Simulation summary

Task: estimate the HISS result for Li3SbSe2Te2 (No. 35).
Answer: calculated E_gap 2.4 eV